Simulation summary

Task: estimate the r2SCAN+rVV10 result for an unsupported ultrathin film of rutile-phase TiO2 (P42/mnm) consisting of 6 cation planes parallel to (110) (2×1, no adsorbates, 2 Sc_Ti + 1 V_O / 38 Å², dopants in the outermost cation layer) (remark: not checked against measurements).
Answer: site-averaged scandium effective coordination number 5.0, average Sc–ligand distance in the first coordination shell 2.038 Å, average net Bader charge per Sc atom 2.08 e, Sc–Sc NN distance 3.56 Å, shortest Sc–vacancy distance d(Sc–V_O) 1.90 Å and mean bond-vector change far from the dopant atoms 0.02 Å